Computed values

Within r2SCAN+rVV10, yttrium-doped ZrO2 in the polar Pca2_1 phase, Y on 6.25% of cation sites with compensating V_O on 1.56% of O sites ((001) film, in-plane biaxial strain -1%, a single quasi-random Zr30Y2O63 configuration) is found to have a Bader charge of Y (average) of 2.24 e, a Bader charge of Zr (average) of 2.68 e and a Bader charge of O (average) of -1.35 e.
Within r2SCAN+rVV10, HfO2 (polar orthorhombic, Pca2_1) co-doped with Y on 12.5% and Ce on 6.25% of cation sites, with charge-compensating vacancies on 3.12% of the O sublattice (zero stress, one Hf26Y4Ce2O62 special quasirandom structure (SQS)) (remark: the polar phase is strongly distorted) is found to have a Bader charge of Y (average) of 2.25 e, a Bader charge of Hf (average) of 2.73 e, a Bader charge of Ce (average) of 2.40 e and a Bader charge of O (average) of -1.37 e.
yttrium-doped HfO2 in the polar Pca2_1 phase, Y on 6.25% of cation sites with compensating V_O on 1.56% of O sites ((001) film, in-plane biaxial strain +3%, a single quasi-random Hf30Y2O63 configuration) was studied in r2SCAN+rVV10, where its Bader charge of Y (average) equals 2.25 e, its Bader charge of Hf (average) equals 2.73 e and its Bader charge of O (average) equals -1.37 e.
Within r2SCAN+rVV10, yttrium-doped Hf0.5Zr0.5O2 in the polar Pca2_1 phase, Y on 6.25% of cation sites with compensating V_O on 1.56% of O sites (zero stress, one Hf15Zr15Y2O63 special quasirandom structure (SQS)) is found to have a Bader charge of Y (average) of 2.24 e, a Bader charge of Hf (average) of 2.73 e, a Bader charge of Zr (average) of 2.69 e and a Bader charge of O (average) of -1.36 e.
Within r2SCAN+rVV10, monoclinic (P21/c) Hf0.5Zr0.5O2 where Y and Gd occupy 3.12% and 3.12% of the cation sites and compensating vacancies occupy 1.56% of the O sites (zero stress, one Hf15Zr15YGdO63 special quasirandom structure (SQS)) is found to have a Bader charge of Y (average) of 2.25 e, a Bader charge of Hf (average) of 2.72 e, a Bader charge of Zr (average) of 2.68 e, a Bader charge of Gd (average) of 2.20 e and a Bader charge of O (average) of -1.35 e.
tetragonal (P42/nmc) ZrO2 with Y on 12.5% of the cation sites and compensating vacancies on 3.12% of the O sites, with the dopants clustered on neighbouring sites (relaxed lattice, Zr28Y4O62 simulation cell) was studied in r2SCAN+rVV10, where its Bader charge of Y (average) equals 2.26 e, its Bader charge of Zr (average) equals 2.69 e and its Bader charge of O (average) equals -1.36 e.
polar orthorhombic (Pca21) ZrO2 with Y on 12.5% of the cation sites and F on 6.25% of the anion sites (stress-free, one quasi-random Zr28Y4O60F4 cell) was studied in r2SCAN+rVV10, where its Bader charge of Y (average) equals 2.26 e, its Bader charge of Zr (average) equals 2.69 e, its Bader charge of O (average) equals -1.35 e and its Bader charge of F (average) equals -0.82 e.
yttrium-doped Hf0.5Zr0.5O2 in the polar Pca2_1 phase, Y on 6.25% of cation sites with compensating V_O on 1.56% of O sites (on a (001) polar-phase template at +2% epitaxial strain, in its own energetically favored orientation, one Hf15Zr15Y2O63 quasirandom configuration) was studied in r2SCAN+rVV10, where its Bader charge of Y (average) equals 2.24 e, its Bader charge of Hf (average) equals 2.73 e, its Bader charge of Zr (average) equals 2.69 e and its Bader charge of O (average) equals -1.36 e.
Within r2SCAN+rVV10, t-phase Hf0.5Zr0.5O2 (space group P42/nmc) with 3.12 cation% Y and 3.12 cation% Ta (zero stress, one Hf15Zr15YTaO64 special quasirandom structure (SQS)) is found to have a Bader charge of Y (average) of 2.26 e, a Bader charge of Hf (average) of 2.74 e, a Bader charge of Zr (average) of 2.70 e, a Bader charge of Ta (average) of 3.00 e and a Bader charge of O (average) of -1.36 e.
Within r2SCAN+rVV10, oxygen-deficient antipolar Pbca Hf0.5Zr0.5O2 with cation fractions of 6.25% Y and 3.12% Ce compensated by vacancies at 1.56% of the oxygen positions (zero stress, one Zr15Hf14Y2CeO63 special quasirandom structure (SQS)) is found to have a Bader charge of Y (average) of 2.25 e, a Bader charge of Hf (average) of 2.73 e, a Bader charge of Zr (average) of 2.69 e, a Bader charge of Ce (average) of 2.37 e and a Bader charge of O (average) of -1.35 e.
tetragonal (P42/nmc) HfO2 with Y on 3.12% of the cation sites, Gd on 3.12% of the cation sites and compensating vacancies on 1.56% of the O sites (stress-free, one quasi-random Hf30YGdO63 cell) was studied in r2SCAN+rVV10, where its Bader charge of Y (average) equals 2.26 e, its Bader charge of Hf (average) equals 2.74 e, its Bader charge of Gd (average) equals 2.22 e and its Bader charge of O (average) equals -1.37 e.
Within r2SCAN+rVV10, monoclinic (P21/c) ZrO2 where Y and Ce occupy 12.5% and 6.25% of the cation sites and compensating vacancies occupy 3.12% of the O sites (zero stress, one Zr26Y4Ce2O62 special quasirandom structure (SQS)) is found to have a Bader charge of Y (average) of 2.25 e, a Bader charge of Zr (average) of 2.67 e, a Bader charge of Ce (average) of 2.40 e and a Bader charge of O (average) of -1.34 e.
Within r2SCAN+rVV10, polar orthorhombic ZrO2 (space group Pca2_1) with 9.38% of the cations replaced by Y and 9.38% by V (zero stress, one Zr26Y3V3O64 special quasirandom structure (SQS)) (remark: the polar phase is strongly distorted) is found to have a Bader charge of Y (average) of 2.25 e, a Bader charge of Zr (average) of 2.69 e, a Bader charge of V (average) of 2.36 e and a Bader charge of O (average) of -1.31 e.
(Y, Nb) co-doped monoclinic HfO2 (P21/c) with 6.25% Y and 6.25% Nb on the cation sites (on a (001) polar-phase template at 0% epitaxial strain, in its own energetically favored orientation, one Hf28Y2Nb2O64 quasirandom configuration) was studied in r2SCAN+rVV10, where its Bader charge of Y (average) equals 2.23 e, its Bader charge of Hf (average) equals 2.72 e, its Bader charge of Nb (average) equals 2.88 e and its Bader charge of O (average) equals -1.35 e.
polar orthorhombic (Pca21) Hf0.5Zr0.5O2 with Y on 6.25% of the cation sites, Ti on 3.12% of the cation sites and compensating vacancies on 1.56% of the O sites (stress-free, one quasi-random Zr15Hf14Y2TiO63 cell) was studied in r2SCAN+rVV10, where its Bader charge of Y (average) equals 2.25 e, its Bader charge of Hf (average) equals 2.73 e, its Bader charge of Zr (average) equals 2.69 e, its Bader charge of Ti (average) equals 2.32 e and its Bader charge of O (average) equals -1.35 e.
Within r2SCAN+rVV10, monoclinic (P21/c) ZrO2 with Y on 12.5% of the cation sites and Nb on 12.5% of the cation sites (stress-free, one quasi-random Zr24Y4Nb4O64 cell) is found to have a Bader charge of Y (average) of 2.23 e, a Bader charge of Zr (average) of 2.68 e, a Bader charge of Nb (average) of 2.87 e and a Bader charge of O (average) of -1.32 e.
Within r2SCAN+rVV10, (Y, Ta) co-doped monoclinic ZrO2 (P21/c) with 6.25% Y and 6.25% Ta on the cation sites (on a (001) polar-phase template at -2% epitaxial strain, in its own energetically favored orientation, one Zr28Y2Ta2O64 quasirandom configuration) is found to have a Bader charge of Y (average) of 2.23 e, a Bader charge of Zr (average) of 2.68 e, a Bader charge of Ta (average) of 3.03 e and a Bader charge of O (average) of -1.33 e.
Within r2SCAN+rVV10, Y-doped, O-deficient tetragonal HfO2 (P42/nmc) with Y on 18.8% of cation sites and compensating vacancies on 4.69% of O sites (zero stress, one Hf26Y6O61 special quasirandom structure (SQS)) (remark: the tetragonal cell is distorted, and is tetragonal only on average; nearer to cubic than to tetragonal) is found to have a Bader charge of Y (average) of 2.26 e, a Bader charge of Hf (average) of 2.73 e and a Bader charge of O (average) of -1.39 e.
Within r2SCAN+rVV10, polar orthorhombic HfO2 (space group Pca2_1) with 3.12% of the cations replaced by Y and 3.12% by Nb (zero stress, one Hf30YNbO64 special quasirandom structure (SQS)) is found to have a Bader charge of Y (average) of 2.25 e, a Bader charge of Hf (average) of 2.73 e, a Bader charge of Nb (average) of 2.88 e and a Bader charge of O (average) of -1.36 e.
Y/Ta-codoped ZrO2 in the antipolar Pbca phase, 12.5 cation% Y and 12.5 cation% Ta (zero stress, one Zr24Y4Ta4O64 special quasirandom structure (SQS)) was studied in r2SCAN+rVV10, where its Bader charge of Y (average) equals 2.25 e, its Bader charge of Zr (average) equals 2.69 e, its Bader charge of Ta (average) equals 3.03 e and its Bader charge of O (average) equals -1.34 e.
Within r2SCAN+rVV10, polar orthorhombic (Pca21) ZrO2 with Y on 6.25% of the cation sites, Ce on 3.12% of the cation sites and compensating vacancies on 1.56% of the O sites (stress-free, one quasi-random Zr29Y2CeO63 cell) is found to have a Bader charge of Y (average) of 2.25 e, a Bader charge of Zr (average) of 2.69 e, a Bader charge of Ce (average) of 2.37 e and a Bader charge of O (average) of -1.35 e.
monoclinic (P21/c) Hf0.5Zr0.5O2 where Y and Sc occupy 6.25% and 6.25% of the cation sites and compensating vacancies occupy 3.12% of the O sites (zero stress, one Hf14Zr14Y2Sc2O62 special quasirandom structure (SQS)) was studied in r2SCAN+rVV10, where its Bader charge of Y (average) equals 2.24 e, its Bader charge of Hf (average) equals 2.71 e, its Bader charge of Zr (average) equals 2.67 e, its Bader charge of Sc (average) equals 2.12 e and its Bader charge of O (average) equals -1.36 e.
(Y, Ta) co-doped monoclinic HfO2 (P21/c) with 6.25% Y and 6.25% Ta on the cation sites (zero stress, one Hf28Y2Ta2O64 special quasirandom structure (SQS)) was studied in r2SCAN+rVV10, where its Bader charge of Y (average) equals 2.24 e, its Bader charge of Hf (average) equals 2.72 e, its Bader charge of Ta (average) equals 3.04 e and its Bader charge of O (average) equals -1.36 e.
Within r2SCAN+rVV10, monoclinic (P21/c) ZrO2 where Y and Ga occupy 3.12% and 3.12% of the cation sites and compensating vacancies occupy 1.56% of the O sites (zero stress, one Zr30YGaO63 special quasirandom structure (SQS)) is found to have a Bader charge of Y (average) of 2.24 e, a Bader charge of Zr (average) of 2.68 e, a Bader charge of Ga (average) of 1.99 e and a Bader charge of O (average) of -1.34 e.
(Y, Mo) co-doped monoclinic ZrO2 (P21/c) with 12.5% Y and 6.25% Mo on the cation sites (zero stress, one Zr26Y4Mo2O64 special quasirandom structure (SQS)) was studied in r2SCAN+rVV10, where its Bader charge of Y (average) equals 2.24 e, its Bader charge of Zr (average) equals 2.68 e, its Bader charge of Mo (average) equals 2.84 e and its Bader charge of O (average) equals -1.32 e.
tetragonal (P42/nmc) HfO2 with Y on 6.25% of the cation sites and Nb on 6.25% of the cation sites (stress-free, one quasi-random Hf28Y2Nb2O64 cell) was studied in r2SCAN+rVV10, where its Bader charge of Y (average) equals 2.26 e, its Bader charge of Hf (average) equals 2.74 e, its Bader charge of Nb (average) equals 2.84 e and its Bader charge of O (average) equals -1.36 e.
t-phase Hf0.5Zr0.5O2 (space group P42/nmc) with 12.5 cation% Y and 6.25 cation% W (zero stress, one Hf13Zr13Y4W2O64 special quasirandom structure (SQS)) was studied in r2SCAN+rVV10 (remark: the tetragonal cell is distorted, and is tetragonal only on average), where its Bader charge of Y (average) equals 2.26 e, its Bader charge of Hf (average) equals 2.73 e, its Bader charge of Zr (average) equals 2.70 e, its Bader charge of W (average) equals 3.15 e and its Bader charge of O (average) equals -1.34 e.
Y-doped monoclinic HfO2 (P21/c) with 6.25% of cation sites doped, charge-compensating O vacancies on 1.56% of O sites and uncompensated O vacancies on a further 3.12% (zero stress, one Hf30Y2O61 special quasirandom structure (SQS)) was studied in r2SCAN+rVV10, where its Bader charge of Y (average) equals 2.23 e, its Bader charge of Hf (average) equals 2.63 e and its Bader charge of O (average) equals -1.37 e.
Within r2SCAN+rVV10, Y-doped monoclinic HfO2 (P21/c) with Y on 6.25% of cation sites and charge-compensating vacancies on 1.56% of O sites (zero stress, one Hf30Y2O63 special quasirandom structure (SQS)) is found to have a Bader charge of Y (average) of 2.23 e, a Bader charge of Hf (average) of 2.72 e and a Bader charge of O (average) of -1.37 e.
Within r2SCAN+rVV10, Y-doped monoclinic ZrO2 (P21/c) with 6.25% of cation sites doped, charge-compensating O vacancies on 1.56% of O sites and uncompensated O vacancies on a further 1.56% (zero stress, one Zr30Y2O62 special quasirandom structure (SQS)) is found to have a Bader charge of Y (average) of 2.24 e, a Bader charge of Zr (average) of 2.64 e and a Bader charge of O (average) of -1.35 e.
Within r2SCAN+rVV10, (Y, Ta) co-doped monoclinic HfO2 (P21/c) with 6.25% Y and 6.25% Ta on the cation sites (on a (001) polar-phase template at +2% epitaxial strain, in its own energetically favored orientation, one Hf28Y2Ta2O64 quasirandom configuration) is found to have a Bader charge of Y (average) of 2.24 e, a Bader charge of Hf (average) of 2.72 e, a Bader charge of Ta (average) of 3.04 e and a Bader charge of O (average) of -1.36 e.
Within r2SCAN+rVV10, monoclinic (P21/c) HfO2 with Y on 12.5% of the cation sites and compensating vacancies on 3.12% of the O sites, with the dopants filling adjacent cation planes in turn, normal to the polar phase's a axis (stress-free, Hf28Y4O62 cell) is found to have a Bader charge of Y (average) of 2.23 e, a Bader charge of Hf (average) of 2.71 e and a Bader charge of O (average) of -1.37 e.